First-principles data

nitrogen solute at the Σ3[1-10](111) symmetrical tilt grain boundary in body-centered cubic tungsten (1 solute atom per 0.70 nm²) was studied in RPBE (remark: the same calculation in r2SCAN missed its lab check), where its impurity segregation energy at the preferred site with respect to an interstitial position in bulk W (negative = exothermic) equals -2.97 eV.